[HSE06 on r2SCAN geometries] a-InGaZnO₄ cooled at a rate of 270 × 10¹² K/s, H atom (neighbours Zn at 1.74 Å (which has 3 O), In at 1.91 Å (5 O); nearest O at 2.85 and 2.86 Å) at an O vacancy holding one H (charge 0; as H on metal; the missing O was bonded to 2 In and 2 Zn; nearest metals Zn at 1.9 Å, In at 2.0 Å, In at 2.5 Å, Zn at 2.8 Å and In at 3.5 Å) (remark: a learned potential made the glass; this form is never the stable one in HSE06): local s spin magnetization inside the PAW sphere = 0.006 electrons